Simulation summary

NaMnSn2Cl8 (P2/m) by r2SCAN+U+rVV10 → mean Bader charge (Na) 0.89 e, mean Bader charge (Mn) 1.48 e, mean Bader charge (Sn) 1.50 e, mean Bader charge (Cl) -0.67 e